First-principles data

crystal	symmetry	system	measured	method	result
monoclinic Mg2SiGeO6	#12	m/n superlattice, m = 1, n = 1	-	rigid-ion Morse (force field)	shear modulus (Hill average) 72.03 GPa; Young's modulus (Hill average) 193.3 GPa; highest zone-centre vibration of the computed cell 877.2 cm⁻¹; Poisson's ratio (Hill average) 0.342; longitudinal speed of sound in a polycrystal 8.155 km/s; transverse speed of sound in a polycrystal 4.000 km/s
hexagonal Ti2CuAl3	#187	-	-	MACE-MPA-0 (machine-learned potential)	shear modulus (Hill average) 78.00 GPa; Young's modulus (Hill average) 192.1 GPa; highest zone-centre vibration of the computed cell 445.0 cm⁻¹; Poisson's ratio (Hill average) 0.231; longitudinal speed of sound in a polycrystal 7.112 km/s; transverse speed of sound in a polycrystal 4.204 km/s
W4BC	Pca21	2 + 2 superlattice	-	PET-MAD-S 1.6 (machine-learned potential)	shear modulus (Hill average) 147.2 GPa; Young's modulus (Hill average) 380.8 GPa; Poisson's ratio (Hill average) 0.293; longitudinal speed of sound in a polycrystal 5.523 km/s; transverse speed of sound in a polycrystal 2.986 km/s; elastic Debye temperature 425.1 K
orthorhombic WRh2Ni	#38	-	-	PET-OMat-S (machine-learned potential)	shear modulus (Hill average) 122.9 GPa; Young's modulus (Hill average) 319.8 GPa; highest zone-centre vibration of the computed cell 265.6 cm⁻¹; Poisson's ratio (Hill average) 0.301; longitudinal speed of sound in a polycrystal 5.623 km/s; transverse speed of sound in a polycrystal 3.002 km/s
hcp aluminum	#194	-	Al (Fm-3m): shear modulus 27 GPa (99.5% pure), Young's modulus 70.3 GPa (isotropic)	EAM (force field)	shear modulus (Hill average) 24.48 GPa; Young's modulus (Hill average) 66.75 GPa; elastic constant C11 129.2 GPa; elastic constant C12 70.38 GPa; elastic constant C13 53.00 GPa; elastic constant C33 123.6 GPa
cubic RbBaP	#216	-	-	PET-OMat-S (machine-learned potential)	shear modulus (Hill average) 7.04 GPa; Young's modulus (Hill average) 19.22 GPa; elastic constant C11 43.81 GPa; elastic constant C12 13.86 GPa; elastic constant C44 4.02 GPa; highest zone-centre vibration of the computed cell 154.9 cm⁻¹
Pd2AgAl	P4/mmm	-	-	SevenNet-l3i5 (machine-learned potential)	shear modulus (Hill average) 37.84 GPa; Young's modulus (Hill average) 104.6 GPa; elastic constant C11 199.6 GPa; elastic constant C12 98.04 GPa; elastic constant C13 132.6 GPa; elastic constant C33 216.2 GPa
HgZnS2	Cm	-	-	PET-MAD-S 1.6 (machine-learned potential)	shear modulus (Hill average) 21.52 GPa; Young's modulus (Hill average) 58.04 GPa; Poisson's ratio (Hill average) 0.348; longitudinal speed of sound in a polycrystal 3.902 km/s; transverse speed of sound in a polycrystal 1.883 km/s; elastic Debye temperature 223.0 K
BaSrGa6Al2	Pmn21	2 + 2 superlattice	-	MACE-MPA-0 (machine-learned potential)	shear modulus (Hill average) 24.33 GPa; Young's modulus (Hill average) 62.06 GPa; Poisson's ratio (Hill average) 0.276; longitudinal speed of sound in a polycrystal 3.925 km/s; transverse speed of sound in a polycrystal 2.185 km/s; elastic Debye temperature 255.8 K
Hf2Ta2WRu	Pmm2	2 + 2 superlattice	-	MACE-MPA-0 (machine-learned potential)	shear modulus (Hill average) 59.96 GPa; Young's modulus (Hill average) 163.6 GPa; Poisson's ratio (Hill average) 0.364; longitudinal speed of sound in a polycrystal 4.271 km/s; transverse speed of sound in a polycrystal 1.976 km/s; elastic Debye temperature 252.4 K
rhombohedral SrLaNO	#160	-	-	MACE-MPA-0+D3(BJ) (machine-learned potential)	shear modulus (Hill average) 59.03 GPa; Young's modulus (Hill average) 147.4 GPa; elastic constant C11 186.7 GPa; elastic constant C12 58.16 GPa; elastic constant C13 53.60 GPa; elastic constant C33 177.0 GPa
monoclinic Cs2NiRhS4	#10	m/n superlattice, m = 1, n = 1	-	PET-OMat-S (machine-learned potential)	shear modulus (Hill average) 22.72 GPa; Young's modulus (Hill average) 60.07 GPa; Poisson's ratio (Hill average) 0.322; longitudinal speed of sound in a polycrystal 4.110 km/s; transverse speed of sound in a polycrystal 2.106 km/s; elastic Debye temperature 248.7 K
tetragonal FeRuNi2Au4	#99	m/n superlattice, m = 1, n = 1	-	PET-OMat-S (machine-learned potential)	shear modulus (Hill average) 38.83 GPa; Young's modulus (Hill average) 107.6 GPa; elastic constant C11 233.3 GPa; elastic constant C12 116.6 GPa; elastic constant C13 134.8 GPa; elastic constant C33 175.2 GPa
orthorhombic NbMoW6	#59	m/n superlattice, m = 2, n = 2	-	PET-OMat-S (machine-learned potential)	shear modulus (Hill average) 119.6 GPa; Young's modulus (Hill average) 313.1 GPa; Poisson's ratio (Hill average) 0.309; longitudinal speed of sound in a polycrystal 5.132 km/s; transverse speed of sound in a polycrystal 2.700 km/s; elastic Debye temperature 354.2 K
cubic Ni6MnBi	#225	m/n superlattice, m = 1, n = 1	-	PET-OMat-S (machine-learned potential)	shear modulus (Hill average) 65.11 GPa; Young's modulus (Hill average) 171.1 GPa; Poisson's ratio (Hill average) 0.314; longitudinal speed of sound in a polycrystal 4.879 km/s; transverse speed of sound in a polycrystal 2.539 km/s; elastic Debye temperature 362.9 K
monoclinic RhSiS	#14	-	-	MACE-MPA-0 (machine-learned potential)	shear modulus (Hill average) 44.56 GPa; Young's modulus (Hill average) 116.3 GPa; highest zone-centre vibration of the computed cell 317.2 cm⁻¹; Poisson's ratio (Hill average) 0.304; longitudinal speed of sound in a polycrystal 5.298 km/s; transverse speed of sound in a polycrystal 2.809 km/s